Simulation summary

At the rev-vdW-DF2 level, CH₂C(CH₂)NC(CH₂)N adsorbed on the NiSi (010) facet terminated by nickel and silicon (b axis shortest, c axis longest) (remark: the surface itself rearranges) shows a minimum adsorbate–surface C–Ni distance of 2.07 angstrom, a minimum adsorbate–surface C–Si distance of 1.89 angstrom, a minimum adsorbate–surface N–Ni distance of 1.98 angstrom, a minimum adsorbate–surface N–Si distance of 1.79 angstrom, a longest carbon-carbon bond length in the adsorbate of 1.50 angstrom and a maximum C–N bond distance in the adsorbate of 1.39 angstrom.